- SrCa2Se3 (P-3m1): optB88-vdW volume 28 Å³/atom